First-principles data

Within PBEsol ΔSCF on r2SCAN geometries, a C atom (bonded to 6 Ti at 2.02 to 2.15 Å; 3.0 Å from the defect's centre; 2.1 Å into the electrode from the electrode's other outer plane) at interstitial F (4.1 Å into the electrode from the electrode's outer plane) in a stack of monoclinic HfO2(001) sandwiched between Ti3AlC(001) electrodes (remark: atoms' shifts narrowly missed their lab check; one small model of the interface; the stack's own moments are left out) is found to have a C 1s core-level shift relative to the same atom in the defect-free structure of 0.07 eV, an initial-state C 1s binding energy shift relative to the same atom in the defect-free structure of 0.07 eV and a final-state (screening) contribution to the C 1s binding energy shift relative to the same atom in the defect-free structure of 0.00 eV.